Relaxed structures from a DFT study of the O vacancy at the threading mixed (a+c) dislocation in ZnO (P63mc)

They can include metastable forms and reference structures, such as a clean host or a free molecule. Learned potentials proposed many of the starting structures, and made any amorphous part.

The defect in the dipole's cell (O335Zn336), relaxed in r2SCAN:
671
Lattice="19.4025 -19.5811 2.2742 19.1206 19.5811 -3.3933 0 0 10.4225" pbc="T T T"
O 21.897 9.298 -1.962
O 17.098 12.098 -2.017
O 23.551 12.129 -1.993
O 15.595 14.987 -1.96
O 20.344 12.102 -1.935
Zn 28.349 7.516 -1.754
O 18.889 14.913 -1.832
O 22.129 14.928 -1.826
Zn 13.817 10.263 -1.662
Zn 26.722 10.266 -1.61
O 17.643 17.721 -1.626
O 20.861 17.715 -1.617
Zn 15.461 13.061 -1.467
Zn 25.152 7.493 -1.418
Zn 17.02 10.202 -1.431
Zn 23.51 10.265 -1.389
Zn 25.176 13.067 -1.407
Zn 26.884 4.752 -1.348
Zn 18.691 7.412 -1.312
Zn 21.948 7.457 -1.277
Zn 20.275 10.226 -1.333
Zn 18.71 13.012 -1.308
Zn 21.954 13.042 -1.289
Zn 17.249 15.815 -1.193
Zn 20.514 4.663 -1.098
Zn 23.734 4.688 -1.13
Zn 20.51 15.823 -1.136
Zn 35.73 0.884 -0.979
Zn 32.531 1.214 -0.954
Zn 28.862 2.119 -0.978
Zn 25.736 1.932 -0.866
Zn 19.264 18.615 -0.905
Zn 19.359 1.9 -0.818
Zn 22.554 1.904 -0.815
O 32.917 4.78 -0.658
Zn 30.584 -0.52 -0.64
Zn 21.329 -0.891 -0.477
Zn 24.514 -0.885 -0.485
O 8.446 1.933 -0.523
O 11.652 1.876 -0.538
Zn 27.631 -0.793 -0.435
Zn 34.582 3.717 -0.425
O 7.211 4.695 -0.293
Zn 13.012 0.553 -0.223
O 31.693 -4.431 -0.098
Zn 26.585 -3.671 -0.14
O 10.547 4.611 -0.131
O 9.024 7.461 -0.086
Zn 3.635 0.914 0.02
Zn 6.839 0.929 0.004
Zn 10.024 0.873 -0.007
Zn 17.039 -3.744 0.15
Zn 29.873 -3.635 0.083
O 29.87 4.789 0.053
O 10.692 10.298 0.059
Zn 28.379 -6.474 0.174
Zn 5.575 3.726 0.238
O 12.304 7.367 0.166
O 28.262 7.545 0.21
Zn 8.827 3.705 0.301
O 13.957 4.389 0.349
O 13.866 10.288 0.334
Zn 31.58 4.026 0.44
Zn 7.357 6.528 0.431
O 26.657 10.304 0.358
Zn 31.625 -6.37 0.481
Zn 12.124 3.562 0.51
O 15.471 7.346 0.482
O 25.115 7.492 0.55
O 15.501 13.1 0.522
O 12.352 -4.72 0.639
O 33.826 -1.735 0.646
O 26.85 4.717 0.619
Zn 10.592 6.453 0.6
Zn 29.939 6.662 0.637
O 17.053 10.221 0.557
O 20.277 10.239 0.647
O 23.479 10.287 0.584
O 25.117 13.119 0.566
Zn 15.585 -6.569 0.687
O 18.718 7.397 0.674
O 21.947 7.445 0.699
O 18.718 13.048 0.674
O 21.928 13.082 0.688
O 10.745 -7.48 0.802
O 17.251 4.538 0.775
O 23.745 4.648 0.844
Zn 12.233 9.258 0.795
Zn 28.33 9.403 0.821
O 17.263 15.876 0.797
O 20.488 15.88 0.847
Zn 14.012 -9.34 0.946
Zn 33.335 -3.665 0.884
O 20.535 4.617 0.886
Zn 13.825 6.31 0.934
Zn 14.054 -3.909 1.044
O 35.735 0.997 1.007
O 32.567 1.362 1.003
O 28.967 1.989 0.981
Zn 13.803 12.174 0.965
O 25.802 1.861 1.115
Zn 26.769 6.613 1.095
Zn 15.401 9.249 1.069
Zn 25.118 9.362 1.133
O 19.236 18.683 1.075
O 7.588 -7.459 1.186
Zn 12.427 -6.581 1.222
O 9.295 -4.684 1.208
O 16.172 1.707 1.181
O 19.384 1.824 1.169
O 22.595 1.846 1.168
Zn 28.482 3.869 1.193
Zn 18.654 9.29 1.247
Zn 17.068 12.091 1.202
Zn 23.559 12.135 1.245
Zn 15.571 14.93 1.244
O 30.611 -0.559 1.338
Zn 17.076 6.461 1.253
Zn 23.576 6.544 1.331
Zn 21.905 9.326 1.273
Zn 20.332 12.099 1.296
Zn 10.818 -9.328 1.406
Zn 35.498 -0.935 1.4
Zn 15.582 3.614 1.355
Zn 20.344 6.521 1.377
Zn 18.873 14.877 1.39
Zn 22.114 14.906 1.407
O 6.194 -4.631 1.466
O 11.327 -1.949 1.513
O 14.923 -1.391 1.548
O 21.352 -0.963 1.506
O 24.554 -0.951 1.495
O 27.687 -0.897 1.525
Zn 32.538 -0.613 1.527
Zn 25.362 3.752 1.501
O 34.521 3.868 1.529
O 18.129 -1.027 1.56
Zn 18.9 3.72 1.558
Zn 22.159 3.737 1.592
Zn 17.654 17.646 1.605
Zn 20.847 17.673 1.613
Zn 9.248 -6.568 1.703
O 4.952 -1.832 1.742
O 8.159 -1.823 1.651
O 12.97 0.58 1.733
Zn 10.947 -3.838 1.762
O 23.366 -3.749 1.798
Zn 30.728 1.616 1.79
Zn 34.225 1.957 1.844
O 20.148 -3.76 1.868
O 26.63 -3.733 1.854
Zn 17.828 0.9 1.928
Zn 21.001 0.946 1.908
Zn 24.214 0.96 1.888
Zn 27.457 1.045 1.855
O 20.116 -14.898 2.032
O 23.341 -14.891 1.953
O 21.911 -6.548 2.039
O 25.154 -6.536 2.017
O 10.044 0.948 1.965
O 3.659 0.958 2.001
O 6.868 0.981 1.983
O 21.891 -12.121 2.112
O 25.139 -12.107 2.081
O 23.569 -9.329 2.102
O 26.83 -9.315 2.145
O 16.976 -3.885 2.111
Zn 7.817 -3.712 2.084
O 29.932 -3.654 2.091
Zn 29.306 -1.796 2.14
Zn 14.855 0.624 2.101
O 16.949 -14.851 2.248
O 20.341 -9.346 2.212
O 18.702 -6.591 2.231
O 28.42 -6.493 2.162
Zn 4.62 -3.72 2.223
Zn 22.959 -1.854 2.227
O 5.6 3.775 2.222
Zn 19.827 -18.7 2.335
O 18.681 -12.102 2.288
Zn 19.77 -1.86 2.279
Zn 26.135 -1.846 2.264
Zn 13.046 -1.455 2.337
Zn 9.82 -0.976 2.34
O 31.385 3.694 2.291
O 8.87 3.773 2.291
Zn 16.588 -1.975 2.372
Zn 6.576 -0.923 2.421
O 7.379 6.569 2.414
Zn 21.752 -15.885 2.54
O 17.121 -9.327 2.488
O 31.676 -6.347 2.482
Zn 21.776 -4.649 2.535
Zn 24.991 -4.635 2.513
Zn 3.351 -0.939 2.468
O 12.206 3.664 2.514
O 15.489 -12.069 2.63
Zn 33.07 4.671 2.588
O 10.633 6.49 2.588
O 29.856 6.551 2.602
Zn 18.567 -15.913 2.664
Zn 23.527 -13.066 2.676
Zn 25.196 -10.248 2.735
Zn 23.542 -7.449 2.682
Zn 26.773 -7.428 2.725
O 15.495 -6.545 2.652
Zn 18.64 -4.692 2.712
Zn 28.261 -4.587 2.655
Zn 11.728 1.732 2.68
Zn 2.061 1.849 2.726
Zn 5.27 1.878 2.697
Zn 8.484 1.867 2.709
Zn 20.317 -13.084 2.774
Zn 21.982 -10.272 2.774
Zn 28.437 -10.247 2.838
Zn 20.356 -7.475 2.798
O 12.274 9.263 2.79
O 28.26 9.335 2.787
O 13.923 -9.301 2.911
Zn 30.034 -7.386 2.924
O 13.853 -3.668 2.901
O 33.398 -3.58 2.887
Zn 7.229 4.666 2.932
O 13.881 6.308 2.937
Zn 17.147 -13.056 3.027
Zn 18.782 -10.263 2.966
O 13.857 12.172 2.966
O 12.313 -12.041 3.117
Zn 17.173 -7.463 3.093
Zn 31.599 -4.443 3.074
Zn 10.53 4.567 3.08
O 26.701 6.525 3.064
Zn 9.002 7.455 3.132
O 15.444 9.23 3.065
O 25.08 9.319 3.102
O 12.335 -6.503 3.19
Zn 15.51 -4.656 3.199
O 28.368 3.703 3.164
O 17.113 6.42 3.242
O 18.675 9.27 3.231
O 21.897 9.298 3.249
O 17.099 12.097 3.194
O 23.552 12.129 3.218
O 15.596 14.983 3.245
Zn 15.601 -10.233 3.318
Zn 30.038 4.73 3.278
O 23.541 6.483 3.306
Zn 10.653 10.299 3.273
O 20.345 12.101 3.277
O 10.733 -9.274 3.373
O 35.481 -0.867 3.377
O 15.65 3.535 3.361
O 20.344 6.474 3.357
Zn 12.241 7.355 3.374
O 18.89 14.91 3.378
O 22.129 14.928 3.385
Zn 13.999 -12.97 3.481
O 32.574 -0.511 3.5
O 18.913 3.651 3.547
O 25.299 3.657 3.476
Zn 13.843 4.388 3.53
Zn 28.353 7.506 3.45
Zn 13.817 10.263 3.549
Zn 14.009 -7.457 3.558
O 22.132 3.662 3.573
Zn 26.725 10.263 3.6
O 17.643 17.711 3.592
O 20.861 17.714 3.596
O 9.162 -6.498 3.671
O 10.806 -3.704 3.725
Zn 15.412 7.338 3.694
Zn 15.462 13.057 3.744
Zn 12.411 -10.198 3.775
O 27.397 0.927 3.842
O 30.642 1.367 3.765
O 34.215 2.111 3.828
Zn 25.153 7.493 3.794
Zn 17.02 10.2 3.781
Zn 23.511 10.265 3.823
Zn 25.177 13.065 3.804
Zn 12.515 -4.668 3.888
Zn 33.86 -1.893 3.862
O 17.793 0.828 3.905
O 20.967 0.867 3.888
O 24.167 0.875 3.871
Zn 26.886 4.754 3.866
Zn 18.692 7.411 3.899
Zn 21.949 7.457 3.934
Zn 20.276 10.225 3.879
Zn 18.711 13.009 3.904
Zn 21.955 13.041 3.923
Zn 10.841 -7.437 4.049
Zn 30.741 -0.567 3.964
Zn 17.213 4.594 3.985
Zn 17.249 15.804 4.021
O 7.73 -3.633 4.056
O 14.778 0.57 4.061
Zn 20.517 4.663 4.112
Zn 23.738 4.687 4.08
Zn 20.51 15.821 4.075
O 4.566 -3.657 4.2
O 22.946 -1.915 4.208
O 26.179 -1.894 4.249
Zn 35.741 0.892 4.224
Zn 28.915 2.115 4.227
O 19.842 -18.641 4.317
O 16.597 -2.1 4.349
O 19.734 -1.931 4.258
O 29.416 -1.811 4.295
O 12.966 -1.328 4.301
O 9.732 -0.885 4.326
Zn 32.542 1.342 4.314
Zn 25.762 1.93 4.341
Zn 19.264 18.611 4.311
Zn 7.628 -7.445 4.431
O 3.304 -0.874 4.447
O 6.508 -0.849 4.402
Zn 16.157 1.846 4.391
Zn 19.365 1.9 4.394
Zn 22.566 1.904 4.395
O 21.764 -15.837 4.519
Zn 9.327 -4.713 4.456
O 21.728 -4.686 4.51
O 24.983 -4.66 4.5
O 32.951 4.841 4.537
O 18.56 -15.84 4.639
O 20.299 -13.041 4.748
O 23.53 -13.027 4.653
O 21.959 -10.25 4.748
O 25.202 -10.224 4.715
O 23.524 -7.45 4.66
O 26.794 -7.42 4.711
Zn 6.19 -4.651 4.706
O 18.55 -4.75 4.678
O 28.308 -4.588 4.654
Zn 21.34 -0.89 4.734
Zn 24.543 -0.88 4.717
Zn 27.744 -0.813 4.726
O 2.012 1.906 4.705
O 5.228 1.933 4.676
O 8.448 1.933 4.688
O 11.653 1.875 4.673
O 28.465 -10.227 4.826
O 20.3 -7.483 4.767
Zn 11.249 -2.074 4.755
Zn 14.898 -1.304 4.783
Zn 18.118 -0.914 4.783
Zn 34.615 3.789 4.779
O 18.731 -10.246 4.934
O 30.084 -7.382 4.924
Zn 8.123 -1.875 4.882
O 7.213 4.695 4.918
O 17.098 -13 4.992
Zn 23.347 -3.685 5.025
Zn 4.928 -1.87 4.973
Zn 13.014 0.553 4.988
Zn 18.271 -17.741 5.088
O 17.081 -7.498 5.06
O 31.691 -4.435 5.101
Zn 20.151 -3.678 5.101
Zn 26.593 -3.671 5.076
O 10.548 4.61 5.08
O 9.025 7.459 5.125
Zn 23.386 -14.92 5.186
Zn 25.14 -6.488 5.247
O 15.355 -4.764 5.154
Zn 3.64 0.912 5.232
Zn 6.841 0.928 5.215
Zn 10.026 0.872 5.204
Zn 20.194 -14.933 5.272
Zn 25.151 -12.107 5.311
O 15.515 -10.254 5.283
Zn 23.582 -9.301 5.337
Zn 21.922 -6.492 5.275
Zn 29.9 -3.573 5.275
O 29.84 4.817 5.25
O 10.695 10.292 5.27
O 13.894 -13.025 5.443
Zn 21.935 -12.122 5.35
Zn 26.816 -9.293 5.37
Zn 28.39 -6.455 5.363
Zn 17.04 -3.744 5.361
Zn 5.578 3.725 5.45
O 12.306 7.364 5.377
O 28.246 7.559 5.416
Zn 17.078 -14.889 5.492
Zn 18.762 -12.109 5.531
Zn 20.384 -9.318 5.453
O 13.901 -7.506 5.522
Zn 18.744 -6.532 5.475
Zn 8.829 3.704 5.512
O 13.867 10.286 5.545
Zn 31.587 4.197 5.634
O 13.958 4.388 5.56
Zn 7.358 6.527 5.643
O 26.652 10.31 5.568
O 12.321 -10.252 5.741
Zn 17.193 -9.332 5.732
Zn 31.621 -6.368 5.69
Zn 12.125 3.561 5.722
O 15.471 7.346 5.693
O 15.504 13.099 5.733
O 12.35 -4.723 5.85
O 26.85 4.715 5.834
Zn 10.593 6.452 5.812
Zn 29.922 6.691 5.841
O 25.113 7.492 5.762
O 17.054 10.221 5.769
O 23.477 10.288 5.796
O 25.115 13.122 5.777
Zn 15.588 -12.113 5.871
Zn 15.586 -6.572 5.899
O 33.789 -1.757 5.864
O 18.718 7.398 5.885
O 21.947 7.445 5.91
O 20.277 10.241 5.858
O 18.717 13.052 5.887
O 21.926 13.084 5.9
O 10.744 -7.483 6.013
O 17.252 4.539 5.986
Zn 12.235 9.254 6.006
Zn 28.325 9.413 6.032
O 17.259 15.881 6.01
Zn 33.324 -3.694 6.086
O 20.536 4.618 6.097
O 23.746 4.647 6.055
Zn 13.826 6.309 6.146
O 20.485 15.883 6.058
Zn 14.011 -9.343 6.155
O 35.715 0.976 6.213
O 29.029 1.966 6.204
Zn 13.807 12.172 6.175
Zn 14.052 -3.918 6.253
O 32.452 1.218 6.301
O 25.826 1.857 6.326
Zn 26.766 6.613 6.308
Zn 15.402 9.248 6.28
Zn 25.116 9.362 6.343
O 19.209 18.683 6.289
Zn 12.422 -12.091 6.365
O 7.588 -7.461 6.396
Zn 12.426 -6.585 6.433
O 9.296 -4.685 6.419
O 16.174 1.708 6.392
O 19.389 1.825 6.38
O 22.604 1.848 6.379
Zn 28.481 3.86 6.387
Zn 17.069 12.09 6.414
Zn 17.076 6.461 6.464
Zn 23.574 6.544 6.542
Zn 18.655 9.29 6.459
Zn 21.904 9.327 6.484
Zn 20.331 12.101 6.507
Zn 23.558 12.136 6.457
Zn 15.572 14.929 6.46
Zn 10.817 -9.332 6.616
Zn 35.493 -0.958 6.603
Zn 15.583 3.614 6.565
Zn 20.343 6.521 6.589
Zn 18.869 14.884 6.603
Zn 22.112 14.909 6.618
O 6.195 -4.632 6.677
O 11.329 -1.95 6.724
O 21.364 -0.96 6.717
O 24.578 -0.94 6.7
O 27.81 -0.9 6.722
Zn 25.362 3.748 6.709
O 34.497 3.841 6.735
O 14.928 -1.385 6.761
O 18.136 -1.025 6.771
Zn 32.568 -0.651 6.816
Zn 18.901 3.72 6.768
Zn 22.159 3.737 6.803
Zn 17.608 17.661 6.813
Zn 20.83 17.677 6.824
Zn 9.248 -6.569 6.914
O 8.159 -1.823 6.862
O 12.971 0.58 6.944
Zn 10.947 -3.839 6.973
O 23.382 -3.741 7.009
O 4.953 -1.833 6.954
Zn 34.204 1.932 7.018
O 18.214 -17.671 7.065
O 20.156 -3.755 7.079
O 26.662 -3.715 7.075
Zn 17.831 0.902 7.139
Zn 21.007 0.948 7.118
Zn 24.224 0.969 7.098
Zn 27.482 1.046 7.054
Zn 30.755 1.868 7.123
O 20.13 -14.892 7.244
O 23.346 -14.889 7.164
O 21.919 -6.54 7.25
O 25.164 -6.524 7.229
O 10.044 0.948 7.176
O 3.656 0.958 7.213
O 6.867 0.981 7.195
O 21.899 -12.115 7.323
O 25.142 -12.107 7.292
O 23.574 -9.322 7.314
O 16.98 -3.881 7.322
Zn 7.818 -3.713 7.295
O 29.96 -3.649 7.297
Zn 14.856 0.626 7.313
O 20.35 -9.336 7.422
O 26.831 -9.319 7.355
O 18.709 -6.583 7.441
O 28.428 -6.518 7.356
Zn 4.62 -3.721 7.434
Zn 22.976 -1.845 7.436
Zn 26.156 -1.818 7.445
O 5.597 3.774 7.434
Zn 19.835 -18.7 7.547
O 16.99 -14.815 7.457
O 18.7 -12.085 7.498
Zn 19.78 -1.855 7.489
Zn 13.05 -1.458 7.547
O 8.869 3.773 7.502
O 31.382 3.76 7.471
Zn 16.594 -1.971 7.582
Zn 29.11 -1.963 7.607
Zn 9.821 -0.977 7.551
Zn 6.577 -0.923 7.633
O 7.377 6.568 7.626
O 17.132 -9.312 7.698
O 31.675 -6.35 7.694
Zn 21.787 -4.64 7.745
Zn 25.007 -4.622 7.727
Zn 3.351 -0.941 7.681
O 12.206 3.664 7.725
Zn 21.76 -15.886 7.752
O 15.513 -12.041 7.836
Zn 33.101 4.681 7.828
O 10.633 6.49 7.799
O 29.853 6.569 7.806
Zn 18.583 -15.906 7.877
Zn 23.531 -13.066 7.887
Zn 25.197 -10.249 7.946
Zn 23.549 -7.441 7.892
Zn 26.773 -7.436 7.936
O 15.498 -6.538 7.863
Zn 18.647 -4.685 7.922
Zn 28.269 -4.642 7.858
Zn 11.729 1.732 7.892
Zn 2.056 1.846 7.937
Zn 5.268 1.877 7.908
Zn 8.484 1.866 7.92
Zn 20.326 -13.079 7.986
Zn 21.987 -10.267 7.985
Zn 28.437 -10.249 8.049
Zn 20.364 -7.466 8.01
O 12.275 9.262 8.002
O 28.259 9.341 7.998
O 13.925 -9.294 8.121
Zn 30.04 -7.396 8.141
O 13.853 -3.664 8.108
O 33.404 -3.597 8.091
Zn 7.228 4.664 8.143
O 13.881 6.308 8.149
Zn 17.167 -13.027 8.243
Zn 18.792 -10.248 8.178
O 13.859 12.172 8.176
O 12.313 -12.029 8.332
Zn 17.179 -7.45 8.305
Zn 31.619 -4.452 8.304
Zn 10.53 4.567 8.292
O 26.703 6.526 8.278
Zn 9.001 7.453 8.344
O 15.444 9.23 8.276
O 25.08 9.32 8.313
O 12.335 -6.499 8.401
Zn 15.513 -4.649 8.41
O 28.374 3.709 8.358
O 18.675 9.27 8.443
Zn 15.611 -10.209 8.53
Zn 30.022 4.77 8.518
O 17.113 6.42 8.453
O 23.54 6.483 8.517
Zn 10.652 10.296 8.486
O 10.729 -9.268 8.583
O 35.403 -0.869 8.58
O 15.649 3.535 8.572
O 20.343 6.474 8.569
Zn 12.241 7.354 8.586
Zn 14.022 -12.913 8.693
O 32.284 -0.694 8.705
O 25.296 3.658 8.683
Zn 13.842 4.388 8.741
Zn 14.011 -7.449 8.769
O 18.911 3.651 8.758
O 22.13 3.662 8.784
O 9.16 -6.495 8.882
O 10.806 -3.703 8.937
Zn 15.412 7.338 8.906
Zn 12.411 -10.183 8.986
O 27.357 0.919 9.031
O 30.591 1.336 9
O 34.182 2.051 8.987
Zn 12.517 -4.664 9.1
Zn 33.779 -1.897 9.087
O 17.789 0.827 9.115
O 20.958 0.865 9.097
O 24.149 0.869 9.079
Zn 17.212 4.594 9.196
Zn 10.84 -7.432 9.26
O 7.728 -3.632 9.267
O 14.776 0.572 9.273
O 4.564 -3.655 9.411
O 22.926 -1.922 9.415
O 26.128 -1.91 9.423
O 19.834 -18.645 9.53
O 19.725 -1.934 9.467
O 29.262 -1.887 9.533
O 12.963 -1.327 9.511
O 9.73 -0.885 9.538
Zn 7.625 -7.44 9.643
O 16.594 -2.101 9.559
O 6.503 -0.848 9.614
Zn 16.155 1.847 9.603
O 21.758 -15.839 9.732
Zn 9.326 -4.71 9.668
O 21.722 -4.691 9.721
O 24.974 -4.666 9.709
O 3.293 -0.874 9.66
O 28.285 -4.626 9.85
O 18.548 -15.85 9.854
O 23.527 -13.029 9.865
O 25.199 -10.229 9.926
O 23.521 -7.454 9.87
O 26.788 -7.43 9.921
O 18.547 -4.752 9.89
Zn 6.188 -4.649 9.917
O 2.005 1.905 9.915
O 5.224 1.933 9.888
O 20.293 -13.046 9.96
O 21.955 -10.254 9.959
O 28.464 -10.229 10.037
O 20.296 -7.487 9.979
Zn 11.247 -2.072 9.966
Zn 14.895 -1.304 9.992
Zn 18.113 -0.914 9.995
O 18.726 -10.253 10.147
O 30.082 -7.382 10.141
Zn 8.12 -1.874 10.093
O 17.088 -13.016 10.21
Zn 23.342 -3.688 10.236
Zn 4.921 -1.867 10.185
Zn 18.257 -17.753 10.296
O 17.078 -7.499 10.272
Zn 20.148 -3.679 10.312
Zn 23.382 -14.923 10.398
O 15.352 -4.761 10.365
Zn 20.185 -14.939 10.483
Zn 25.148 -12.111 10.523
O 15.513 -10.257 10.495
Zn 23.578 -9.304 10.547
Zn 21.919 -6.496 10.486
Zn 25.137 -6.491 10.458
Zn 21.93 -12.125 10.561
Zn 26.812 -9.3 10.583
Zn 17.063 -14.908 10.707
O 13.892 -13.029 10.653
Zn 18.755 -12.117 10.744
Zn 20.38 -9.322 10.665
O 13.901 -7.505 10.732
Zn 18.742 -6.534 10.687
O 12.321 -10.247 10.95
Zn 17.192 -9.333 10.945
Zn 15.588 -12.112 11.091
Zn 12.424 -12.083 11.576
O 18.199 -17.68 12.273
